Si (elemental silicon), defect pair of platinum on a lattice site and tin on a lattice site, -1 charge state, S = 1/2, symmetry close to C1 by DD-PBE0 on HSE06 geometries (remark: sensitive to the k-mesh) -> integrated spin density summed over all Pt sites 0.21 electrons, integrated spin density summed over all Si sites 0.78 electrons, integrated spin density summed over all Sn sites 0.01 electrons